Simulation summary

When V substituting for Ta (4-fold site) in Ta10Ge5Si [F222] (1 in 20) is calculated with r²SCAN+D3(BJ), the substitution energy E_sub is -0.19 eV.
When the point defect Zn(Sn) in C15b MgCu4Sn (1 in 4) is calculated with PET-OMat-S (machine-learned potential), the substitution energy E_sub is 0.32 eV.
When Ni substituting for Pd (next to 3 Ag, 6 Pd and 5 Sc) in Sc3Pd4Ag [R-3m] (1 in 16) is calculated with r²SCAN+rVV10, the substitution energy E_sub is 0.97 eV.
When the point defect Zn(Hg) (next to 2 Se and 2 Te) in ordered Cd0.6Hg0.4Se0.8Te0.2 [P1] (1 in 6) is calculated with BEEF-vdW, the substitution energy E_sub is -1.07 eV.